crystal  functional  remark  substitutional carbon energy relative to the most stable carbon state there [eV]  energy of the C interstitial relative to the lowest-energy C configuration there [eV]
C diffusion in fcc Rh (bulk)  RPBE  the same calculation in r2SCAN missed its lab check  1.27  0.00